Computed values

| Crystal | Space group | System | Theory | Remark | Result |
|---|---|---|---|---|---|
| HfZrO4 | P-1 | O vacancy, site 2i at 0.43 0.17 0.34, in the growth that favours it most | r2SCAN with HSE06 band edges | further charges may be stable | formation energy in the +2 charge state with the Fermi level at the valence band maximum -6.30 eV; formation energy in the +1 charge state with the Fermi level at the valence band maximum -2.82 eV; formation energy in the 0 charge state with the Fermi level at the valence band maximum 1.22 eV |
| reidite (ZrSiO4) | - | (101) surface plane, O-terminated, with Si, O, O and ZrO beneath, from the bulk band edges | DFT-HSE06 | - | electron affinity χ 3.21 eV |
| CdGa4Sb4Se | R3m | (01-120) surface, ending in Se over CdGa4Sb4, from the bulk band edges | r2SCAN+rVV10 | - | ionization potential (IP) 4.71 eV |
| Ba20Ga5Ir7O44 | Pm, no. 6 | Ga_Ir–Ir_Ga double antisite, charge: 0 | DFT-r2SCAN | - | formation energy of a pair of neighbouring anti-site defects -0.09 eV |
| orthorhombic Sc2Mo3O12 | - | nitrogen replacing oxygen, Wyckoff position 8d at (0.03, 0.32, 0.42) | r2SCAN with HSE06 band edges | - | acceptor level (0/-1) above Ev 2.40 eV; acceptor level (0/-1) below Ec 2.74 eV |
| BeZnSn2As4 | I-42m, no. 121 | (101) surface plane, terminated by a half layer of Sn, with As beneath, from the bulk band edges | DFT-HSE06 | - | electron affinity χ 4.32 eV |
| Cu2HgSnTe2Se2 | C2 | Cu vacancy, in the growth that favours it most | r2SCAN+rVV10 with HSE06 band edges | - | formation energy (EF = Eg/2) 0.28 eV |
| Th2O(PO4)2 | Cmce | Cl on O's site, site 4a at 0 0 0 | r2SCAN with HSE06 band edges | - | donor level (+1/0) above Ev 5.25 eV; donor level (+1/0) below Ec 1.70 eV; acceptor level (0/-1) above Ev 6.34 eV; acceptor level (0/-1) below Ec 0.61 eV |
| SrCuTeF | P4/nmm, no. 129 | self-trapped hole (STH) | DFT-r2SCAN | no self-trapped carrier was found | trapping energy 0.00 eV |
| Fe(SeO3)F | P21/c, no. 14 | (010) surface plane, terminated by F (out of O2F), with a half layer of Fe, Se, O, O2F, 2 O (out of O2F) and O beneath, from the bulk band edges | r2SCAN+U | - | electron affinity χ 5.75 eV |
| GdCu2Si2 | I4/mmm, no. 139 | (101) surface plane, Gd-terminated, with Cu beneath | DFT-r2SCAN | - | E_vac − EF 2.62 eV |
| Ga2Si2O7 | P21/c | (100) surface, ending in O over Ga, O and Si, from the bulk band edges | DFT-HSE06 | - | electron affinity χ 4.10 eV |
| BaNbRhAs2 | I-4m2, no. 119 | (101) surface plane, Nb-terminated, with As beneath | DFT-r2SCAN | - | E_vac − EF 3.74 eV |
| C15 UAl2 | - | (111) surface plane, terminated by 3 Al, with U beneath | DFT-r2SCAN | - | E_vac − EF 4.44 eV |
| monoclinic HfO2 | - | Ca_i migration, 2+ charge state | DFT-r2SCAN | this method missed its lab check | migration energy barrier Em within the (-1 0 2) plane 2.33 eV |
| ScIr3B4 | P63/m, no. 176 | (0001) surface plane, B-terminated, with ScIr3B3 beneath | DFT-r2SCAN | - | E_vac − EF 4.95 eV |
| Yb2Cr2C3 | C2/m, no. 12 | (20-1) surface plane, C-terminated, with Cr beneath | DFT-r2SCAN | - | E_vac − EF 4.21 eV |
| Na14Cd2O9 | P-3, no. 147 | antisite sodium on the cadmium sublattice | r2SCAN with HSE06 band edges | further charges may be stable | zero-phonon transition energy for electron capture by the q = 0 defect 1.34 eV; relaxation energy E_rel (electron capture, initial charge 0) 0.73 eV; mean phonon energy Eph for capture of an electron by the 0 charge state 40 meV; lower limit of the Huang-Rhys parameter for electron capture at q = 0 18.5; classical electron capture barrier for charge state 0 0.13 eV; Eem (radiative e⁻ capture, initial charge 0) 0.61 eV |
| AgGaSiSe4 | I-4, no. 82 | gallium vacancy | r2SCAN+rVV10 with HSE06 band edges | further charges may be stable | number of unpaired spins in charge state +2 1; number of unpaired spins in charge state +1 0.00; number of unpaired spins in charge state -1 0.00; number of unpaired spins in charge state -2 1; number of unpaired spins in charge state -3 0.00 |
| Ba3SrMo4O16 | P1, no. 1 | (011) surface plane, terminated by 2 O, with 2 O and BaSrMo2 beneath, from the bulk band edges | DFT-r2SCAN | - | ionization potential (IP) 7.47 eV |
| Ta5VC6 | C2/m | neutral C vacancy, site 8j at 0.25 0.33 0.75, C-rich | DFT-r2SCAN | - | formation energy 0.39 eV |
| Ga2TeS2 | I41md | Te on Ga's site | r2SCAN+rVV10 with HSE06 band edges | further charges may be stable | emission FWHM at 300 K for electron capture in charge state 0 0.39 eV |
| Ag4HgGe2S7 | Cc, no. 9 | antisite mercury on the silver sublattice, at (0.06, 0.28, 0.36), Wyckoff 4a | DFT-HSE06 | - | donor level (+1/0) above Ev 1.61 eV; donor level (+1/0) below Ec 0.01 eV |
| Tl2TeO3 | P21/c | O vacancy, site 4e at 0.41 0.7 0.3, in the growth that favours it most | r2SCAN+rVV10 with HSE06 band edges | further charges may be stable | formation energy (EF = Eg/2) 1.00 eV |
| Li4TeO5 | P-1, no. 2 | (-111) surface plane, Li-terminated, with Li and O beneath, from the bulk band edges | DFT-r2SCAN | - | electron affinity χ 2.58 eV |
| Ca3Si8P14 | P21/c, no. 14 | silicon vacancy, Wyckoff 4e, x = 0.08, y = 0.19, z = 0.46 | r2SCAN with HSE06 band edges | further charges may be stable | donor level (+1/0) above Ev 0.15 eV; donor level (+1/0) below Ec 1.37 eV |
| 3C-SiC | F-43m, no. 216 | boron–phosphorus complex (B_Si–P_Si) | DFT-r2SCAN | at or just beyond a band edge in HSE06 | donor level (+1/0) above Ev -0.26 eV |
| TaMnP | Pnma, no. 62 | (001) surface plane, Mn-terminated, with P beneath | DFT-r2SCAN | - | surface formation energy 2.05 J/m^2 |
| BaSb2B2O7 | R32, no. 155 | fluorine replacing oxygen, site 3b, x/a = 0, y/b = 0, z/c = 0.5 | r2SCAN with HSE06 band edges | further charges may be stable | number of unpaired spins in charge state +1 0.00; number of unpaired spins in charge state 0 1 |
| ZrVAl | Imma, no. 74 | (001) surface plane, terminated by a half layer of V, with Zr beneath | DFT-r2SCAN | - | E_vac − EF 3.79 eV |
| ZnO | - | Al_i migration, 3+ charge state | DFT-HSE06 | In r2SCAN a form with the displaced host atom further from the guest, or the host further rearranged, lies up to 0.3 eV below the lowest compact form; this method missed its lab check | migration energy barrier Em within the (0 0 1) plane 1.65 eV |
| Zr4GaSi | I422, no. 97 | (101) surface plane, Zr-terminated, with Si beneath | DFT-r2SCAN | - | E_vac − EF 3.37 eV |